Formula & System & Theory & Surface energy γ [J m⁻²] \\
\hline
MnP-type platinum silicide(110) surface & 4.5 Å film & DFT (r2SCAN) & 1.53 \\